Simulation summary

Crystal & Symmetry & experiment & Functional & Result \\
\hline
TcICl3 & Cc & - & r²SCAN+rVV10 shifted to the HSE06 gap & theoretical onset above band gap 0.00 eV; onset of direct absorption at 10 per μm 2.02 eV; direct absorption at 589 nm 18 per μm; efficiency of an ideal solar cell 0.5 μm thick by direct absorption 24.1 % \\
TiWC & P21/c & - & r2SCAN & plasma frequency 3.03 eV; rms Fermi velocity 4.18 ×10⁵ m/s; resistivity times mean free path 23.3 ×10⁻¹⁶ Ω m²; lowest plasma frequency 2.88 eV; highest plasma frequency 3.20 eV; resistivity times mean free path along best axis 20.5 ×10⁻¹⁶ Ω m² \\
Zn2Ga6Sn & C2/m & - & r2SCAN & states at Fermi level with spin-orbit coupling 0.34 per eV per atom \\
zinc-blende ZnS & - & band gap 3.54 eV (zincblende, 300 K, direct), band gap 3.8 eV (zincblende, direct) & GW (G0W0 from r²SCAN) & theoretical least direct gap 3.74 eV; quasiparticle weight at valence top 0.78; quasiparticle weight at conduction bottom 0.81; theoretical band gap with spin-orbit coupling 3.72 eV; theoretical least direct gap with spin-orbit coupling 3.72 eV \\
LaPdCuAs2 & I-4m2 & - & r2SCAN & unscreened plasma energy of free electrons 3.97 eV; least unscreened plasma energy over polarisations 3.73 eV; lowest plasmon 14.24 eV; sunlight absorbed by an opaque piece 46 %; daylight through a 10 nm film 32 %; width of hyperbolic range 0.00 eV \\
Hf4Ni7Ge6 & Im-3m & - & r2SCAN & mean Bader basin volume (Hf) 13.2 Å³; mean Bader basin volume (Ni) 12.8 Å³; mean Bader basin volume (Ge) 16.6 Å³ \\
Hf2Zr2Co2In5 & P2/m & - & r2SCAN & sizes of spin moments (with spin-orbit coupling, Co) 0.97 μB \\
Ca2Au3Sn & Fmmm & - & r2SCAN & mean Bader basin volume (Ca) 13.9 Å³; mean Bader basin volume (Au) 28.4 Å³; mean Bader basin volume (Sn) 27.3 Å³ \\